First-principles data

r²SCAN+rVV10 run on free-standing rock-salt (Fm-3m) MgO(100) slab with 7 cation layers, 3×3 cell, bare, doped with 1 Ca for Mg per 79 Å² cell, dopants in the outermost cation layer (remark: not checked against measurements) finished: solution energy (taking up rock-salt CaO and giving off rock-salt MgO) = 0.014 eV per Ca, vacuum-level offset of the doped film minus that of the undoped film (dopant-side face relative to the opposite face) = -0.40 eV
r²SCAN+rVV10 run on freestanding (-111)-oriented monoclinic HfO₂ (P21/c) thin film with a thickness of 6 cation layers, bare, doped with 1 Ca for Hf and 1 O vacancy per 44 Å² cell, dopants in the outermost cation layer (remark: not checked against measurements) finished: solution energy (taking up rock-salt CaO and giving off monoclinic HfO2) = -0.642 eV per Ca, vacuum-level offset of the doped film minus that of the undoped film (dopant-side face relative to the opposite face) = -0.91 eV